Calculated properties

crystal, symmetry, method, lattice parameter a [angstrom], c-axis lattice parameter [angstrom]
CuNi2Zr, "I4/mmm, #139", r²SCAN, 3.819, 7.282